Simulation summary

| Formula | Space group | Case | Method | Result |
|---|---|---|---|---|
| Ti6PdAu | Pm-3 | - | r2SCAN meta-GGA | density 7.52 g/cm³; energy above competing phases 2 meV/atom; cohesive energy 4.82 eV/atom; states at Fermi level 0.80 per eV per atom |
| orthorhombic LiAl2AsS2 | Cmc21 | - | r2SCAN meta-GGA | density 2.64 g/cm³; energy above competing phases 26 meV/atom; cohesive energy 4.09 eV/atom |
| tetragonal Ta4WNi15 | I4/m | - | r2SCAN meta-GGA | density 12.45 g/cm³; energy above competing phases 3 meV/atom; cohesive energy 5.76 eV/atom; states at Fermi level 0.34 per eV per atom |
| hexagonal Zr5Al4 | P63/mcm | - | DFT (PBEsol) | density 5.38 g/cm³; energy above competing phases 52 meV/atom; states at Fermi level 0.73 per eV per atom |
| orthorhombic Al2VO4 | Imma | - | r2SCAN meta-GGA | density 4.09 g/cm³; energy above competing phases 192 meV/atom; cohesive energy 6.15 eV/atom |
| Eu2Mn5Al12 | R-3m | - | r2SCAN meta-GGA | density 4.67 g/cm³; energy above competing phases 19 meV/atom; cohesive energy 3.66 eV/atom; states at Fermi level 0.46 per eV per atom |
| cubic Ba2PbTiO6 | Fm-3m | - | r2SCAN meta-GGA | density 7.35 g/cm³; energy above competing phases 5 meV/atom; cohesive energy 5.52 eV/atom |
| tetragonal Pt2CoGa | I4/mmm | - | OFR2 | density 15.68 g/cm³; states at Fermi level 0.25 per eV per atom |
| triclinic In2SiO5 | P-1 | - | r2SCAN meta-GGA | density 5.71 g/cm³; energy above competing phases 29 meV/atom; cohesive energy 5.23 eV/atom |
| monoclinic Ba2PdSn | P21/m | - | r2SCAN meta-GGA | density 5.74 g/cm³; cohesive energy 3.59 eV/atom; states at Fermi level 0.146 per eV per atom |
| orthorhombic CaScSiO4(OH) | P212121 | spin polarization neglected | r2SCAN meta-GGA | density 3.35 g/cm³; cohesive energy 6.07 eV/atom |
| hexagonal Nb6In3C4 | P-6m2 | - | r2SCAN meta-GGA | density 8.04 g/cm³; cohesive energy 6.41 eV/atom; states at Fermi level 0.359 per eV per atom |
| tetragonal ZrTaN | P4/nmm | - | r2SCAN meta-GGA | density 10.95 g/cm³; energy above competing phases 33 meV/atom; cohesive energy 7.42 eV/atom; states at Fermi level 0.47 per eV per atom |
| tetragonal NaCa3MgRu2Si2 | P4/nmm | - | r²SCAN+rVV10 | density 3.16 g/cm³; energy above competing phases 34 meV/atom; cohesive energy 4.08 eV/atom; states at Fermi level 0.55 per eV per atom |
| rhombohedral TlGd9O14 | R3m | - | r2SCAN meta-GGA | density 8.47 g/cm³; cohesive energy 6.73 eV/atom |
| Ba6Sr4V6O25 | P3 | - | r2SCAN meta-GGA | density 4.53 g/cm³; energy above competing phases 23 meV/atom; cohesive energy 6.00 eV/atom |